Computed values

With LAK on r2SCAN geometries, we obtain for a Zn atom (bonded to 4 O; 3.82 Å from the defect) at interstitial H (charge -1; as H on metal; nearest metals Zn at 1.6 Å, In at 2.1 Å, Ga at 2.7 Å, Zn at 2.8 Å and In at 3.2 Å) in amorphous In-Ga-Zn oxide (In:Ga:Zn = 2:1:1) (remark: such values missed their lab check; a learned potential made the glass; usually not the lowest form at this charge) a quadrupole coupling C_Q of ⁶⁷Zn of 36.4 MHz.
With HISS, we obtain for a Ge dangling bond (backed by two Ge and one O) with P in place of the Ge near the interface of SiO2 on Ge(001) (at a depth of 0.6 Å in the Ge from interface 1) (remark: one site in one model; one charge is only metastable; the same calculation in HSE06 missed its lab check) a transition level above valence band of Ge (+2/0) of -0.91 eV.